DFT results

1. zinc-blende GaSb (space group F-43m), Cu on Ga's site, charge -2, no free-carrier scattering, 1e20 defects/cm³: r²SCAN + T-matrix and Boltzmann transport (remark: this method missed its lab check on dopants that give free carriers; the defect's scattering is probably a little low) ⟨τph-def⁻¹⟩ at 0.5 THz (IFC perturbation only) 0.028 ns⁻¹, ⟨τph-def⁻¹⟩ at 1 THz (IFC perturbation only) 0.67 ns⁻¹, ⟨τph-def⁻¹⟩ at 1.5 THz (IFC perturbation only) 5.7 ns⁻¹, ⟨τph-def⁻¹⟩ at 2 THz (IFC perturbation only) 12 ns⁻¹, ⟨τph-def⁻¹⟩ at 3 THz (IFC perturbation only) 0.80 ns⁻¹
2. ZnInGaO4 (space group R3m, rhombohedral), In-site Co, ordered configuration, +1 charge state, spin moment 1 μB, carrier scattering excluded, defect density 1e20 cm⁻³: PBEsol (partly with r²SCAN force constants) + T-matrix and Boltzmann transport (remark: the same calculation in r2SCAN missed its lab check on dopants that give free carriers; the defect's scattering is probably a little low; leaves out scattering by the defect's spin or reorientation; the change in the bonds probably reaches beyond the atoms calculated; the real, disordered material conducts heat much less well; sensitive to a small gap between the defect's levels) ⟨τph-def⁻¹⟩ at 0.5 THz (IFC perturbation only) 0.025 ns⁻¹, ⟨τph-def⁻¹⟩ at 1 THz (IFC perturbation only) 0.39 ns⁻¹, ⟨τph-def⁻¹⟩ at 1.5 THz (IFC perturbation only) 2.0 ns⁻¹, ⟨τph-def⁻¹⟩ at 2 THz (IFC perturbation only) 5.5 ns⁻¹, ⟨τph-def⁻¹⟩ at 3 THz (IFC perturbation only) 28 ns⁻¹, ⟨τph-def⁻¹⟩ at 4 THz (IFC perturbation only) 74 ns⁻¹
3. zinc-blende GeSi (space group F-43m), Sr on Si's site, ordered model, neutral, Sr relaxed off the site, like an interstitial beside a vacancy, 1e20 defects/cm³: HSE06 (partly with r²SCAN force constants) + T-matrix and Boltzmann transport (remark: the same calculation in r2SCAN missed its lab check; rough, as its electronic state depends on the k-points; the real, disordered material conducts heat much less well; rough, as an atom is too loosely held to be harmonic) ⟨τph-def⁻¹⟩ at 0.5 THz (IFC perturbation only) 0.13 ns⁻¹, ⟨τph-def⁻¹⟩ at 1 THz (IFC perturbation only) 160 ns⁻¹, ⟨τph-def⁻¹⟩ at 1.5 THz (IFC perturbation only) 10 ns⁻¹, ⟨τph-def⁻¹⟩ at 2 THz (IFC perturbation only) 94 ns⁻¹, ⟨τph-def⁻¹⟩ at 3 THz (IFC perturbation only) 150 ns⁻¹, ⟨τph-def⁻¹⟩ at 4 THz (IFC perturbation only) 110 ns⁻¹
4. ZnO, Zn-site Rh, neutral charge state, spin moment 3 μB, defect density 1×10²⁰ cm⁻³: HSE06 (partly with r²SCAN force constants) + T-matrix and Boltzmann transport (remark: the same calculation in r2SCAN missed its lab check; leaves out scattering by the defect's spin or reorientation) ⟨τph-def⁻¹⟩ at 1.5 THz (IFC perturbation only) 1.8 ns⁻¹, ⟨τph-def⁻¹⟩ at 2 THz (IFC perturbation only) 12 ns⁻¹, ⟨τph-def⁻¹⟩ at 3 THz (IFC perturbation only) 40 ns⁻¹, ⟨τph-def⁻¹⟩ at 4 THz (IFC perturbation only) 31 ns⁻¹
5. wurtzite AlN (space group P63mc), interstitial Co, charge +1, 2 unpaired electrons, no free-carrier scattering, 1e20 defects/cm³: r²SCAN + T-matrix and Boltzmann transport (remark: this method missed its lab check on dopants that give free carriers; the defect's scattering is probably a little low; leaves out scattering by the defect's spin or reorientation) ⟨τph-def⁻¹⟩ at 2 THz (IFC perturbation only) 0.067 ns⁻¹, ⟨τph-def⁻¹⟩ at 3 THz (IFC perturbation only) 0.41 ns⁻¹, ⟨τph-def⁻¹⟩ at 4 THz (IFC perturbation only) 1.5 ns⁻¹, ⟨τph-def⁻¹⟩ at 6 THz (IFC perturbation only) 17 ns⁻¹, ⟨τph-def⁻¹⟩ at 8 THz (IFC perturbation only) 86 ns⁻¹, ⟨τph-def⁻¹⟩ at 12 THz (IFC perturbation only) 110 ns⁻¹
6. 4H-SiC, Si-site Ag, 4H phase, 1×10²⁰ defects/cm³ on Si h sites, -1 charge state, spin moment 2 μB each, excluding scattering by free carriers: HSE06 (partly with r²SCAN force constants) + T-matrix and Boltzmann transport (remark: the same calculation in r2SCAN missed its lab check on dopants that give free carriers; the defect's scattering is probably a little low; leaves out scattering by the defect's spin or reorientation; rough, as its electronic state depends on the k-points; the force constants are rough) ⟨τph-def⁻¹⟩ at 2 THz (IFC perturbation only) 1.6 ns⁻¹, ⟨τph-def⁻¹⟩ at 3 THz (IFC perturbation only) 10 ns⁻¹, ⟨τph-def⁻¹⟩ at 4 THz (IFC perturbation only) 55 ns⁻¹, ⟨τph-def⁻¹⟩ at 6 THz (IFC perturbation only) 340 ns⁻¹, ⟨τph-def⁻¹⟩ at 8 THz (IFC perturbation only) 200 ns⁻¹, ⟨τph-def⁻¹⟩ at 12 THz (IFC perturbation only) 150 ns⁻¹
7. ZnTe, Te-site F, q = +1, F relaxed off-site, no electron–phonon scattering, defect density 1e20 cm⁻³: HSE06 (partly with r²SCAN force constants) + T-matrix and Boltzmann transport (remark: the same calculation in r2SCAN missed its lab check on dopants that give free carriers; the defect's scattering is probably a little low) ⟨τph-def⁻¹⟩ at 0.5 THz (IFC perturbation only) 0.89 ns⁻¹, ⟨τph-def⁻¹⟩ at 1 THz (IFC perturbation only) 69 ns⁻¹, ⟨τph-def⁻¹⟩ at 1.5 THz (IFC perturbation only) 70 ns⁻¹, ⟨τph-def⁻¹⟩ at 2 THz (IFC perturbation only) 72 ns⁻¹
8. β-Si3N4 (space group P63/m, hexagonal), Zn interstitial defect, charge state 0, 1×10²⁰ defects per cm³: r²SCAN + T-matrix and Boltzmann transport (remark: this method missed its lab check; this method makes the pure crystal's conductivity far too high; rough, as an atom is too loosely held to be harmonic) ⟨τph-def⁻¹⟩ at 2 THz (IFC perturbation only) 0.73 ns⁻¹, ⟨τph-def⁻¹⟩ at 3 THz (IFC perturbation only) 17 ns⁻¹, ⟨τph-def⁻¹⟩ at 4 THz (IFC perturbation only) 12 ns⁻¹, ⟨τph-def⁻¹⟩ at 6 THz (IFC perturbation only) 62 ns⁻¹, ⟨τph-def⁻¹⟩ at 8 THz (IFC perturbation only) 83 ns⁻¹, ⟨τph-def⁻¹⟩ at 12 THz (IFC perturbation only) 140 ns⁻¹
9. monoclinic Ga2O3, O-site Br, 1 × 10²⁰ defects per cm³ in charge state +1, on the three-coordinate oxygen site next to two octahedrally coordinated gallium atoms, excluding scattering by free carriers: PBEsol (partly with r²SCAN force constants) + T-matrix and Boltzmann transport (remark: the same calculation in r2SCAN missed its lab check on dopants that give free carriers; the defect's scattering is probably a little low) ⟨τph-def⁻¹⟩ at 1.5 THz (IFC perturbation only) 2.6 ns⁻¹, ⟨τph-def⁻¹⟩ at 2 THz (IFC perturbation only) 19 ns⁻¹, ⟨τph-def⁻¹⟩ at 3 THz (IFC perturbation only) 50 ns⁻¹, ⟨τph-def⁻¹⟩ at 4 THz (IFC perturbation only) 78 ns⁻¹, ⟨τph-def⁻¹⟩ at 6 THz (IFC perturbation only) 83 ns⁻¹
10. GaN, Ga-site Li, neutral charge state, spin moment 2 μB, defect density 1×10²⁰ cm⁻³: PBEsol (partly with r²SCAN force constants) + T-matrix and Boltzmann transport (remark: the same calculation in r2SCAN missed its lab check; leaves out scattering by the defect's spin or reorientation; the change in the bonds probably reaches beyond the atoms calculated; from a small supercell, whose images affect the defect strongly; sensitive to a small gap between the defect's levels) ⟨τph-def⁻¹⟩ at 1 THz (IFC perturbation only) 0.32 ns⁻¹, ⟨τph-def⁻¹⟩ at 1.5 THz (IFC perturbation only) 1.7 ns⁻¹, ⟨τph-def⁻¹⟩ at 2 THz (IFC perturbation only) 6.2 ns⁻¹, ⟨τph-def⁻¹⟩ at 3 THz (IFC perturbation only) 120 ns⁻¹, ⟨τph-def⁻¹⟩ at 4 THz (IFC perturbation only) 91 ns⁻¹, ⟨τph-def⁻¹⟩ at 6 THz (IFC perturbation only) 83 ns⁻¹
11. Ge, Co interstitial defect, charge state +1, 2 unpaired electrons, free-carrier scattering neglected, defect concentration 1 × 10²⁰ cm⁻³: r²SCAN + T-matrix and Boltzmann transport (remark: this method missed its lab check on dopants that give free carriers; leaves out scattering by the defect's spin or reorientation) ⟨τph-def⁻¹⟩ at 0.5 THz (IFC perturbation only) 0.0022 ns⁻¹, ⟨τph-def⁻¹⟩ at 1 THz (IFC perturbation only) 0.036 ns⁻¹, ⟨τph-def⁻¹⟩ at 1.5 THz (IFC perturbation only) 0.35 ns⁻¹, ⟨τph-def⁻¹⟩ at 2 THz (IFC perturbation only) 9.2 ns⁻¹, ⟨τph-def⁻¹⟩ at 3 THz (IFC perturbation only) 13 ns⁻¹, ⟨τph-def⁻¹⟩ at 4 THz (IFC perturbation only) 18 ns⁻¹
12. InP, In-site Ni, charge state -1, 2 unpaired electrons, free-carrier scattering neglected, defect concentration 1 × 10²⁰ cm⁻³: PBEsol (partly with r²SCAN force constants) + T-matrix and Boltzmann transport (remark: the same calculation in r2SCAN missed its lab check on dopants that give free carriers; the defect's scattering is probably a little low; leaves out scattering by the defect's spin or reorientation; from a small supercell, whose images affect the defect strongly; sensitive to a small gap between the defect's levels) ⟨τph-def⁻¹⟩ at 0.5 THz (IFC perturbation only) 2.0 ns⁻¹, ⟨τph-def⁻¹⟩ at 1 THz (IFC perturbation only) 150 ns⁻¹, ⟨τph-def⁻¹⟩ at 1.5 THz (IFC perturbation only) 57 ns⁻¹, ⟨τph-def⁻¹⟩ at 2 THz (IFC perturbation only) 69 ns⁻¹, ⟨τph-def⁻¹⟩ at 3 THz (IFC perturbation only) 14 ns⁻¹
13. cubic BAs (space group F-43m, cubic), As-site S, neutral charge state, 1 unpaired electron, defect concentration 1 × 10²⁰ cm⁻³: r²SCAN + T-matrix and Boltzmann transport (remark: this method missed its lab check; leaves out scattering by the defect's spin or reorientation) ⟨τph-def⁻¹⟩ at 1.5 THz (IFC perturbation only) 0.31 ns⁻¹, ⟨τph-def⁻¹⟩ at 2 THz (IFC perturbation only) 1.1 ns⁻¹, ⟨τph-def⁻¹⟩ at 3 THz (IFC perturbation only) 8.7 ns⁻¹, ⟨τph-def⁻¹⟩ at 4 THz (IFC perturbation only) 49 ns⁻¹, ⟨τph-def⁻¹⟩ at 6 THz (IFC perturbation only) 35 ns⁻¹, ⟨τph-def⁻¹⟩ at 8 THz (IFC perturbation only) 39 ns⁻¹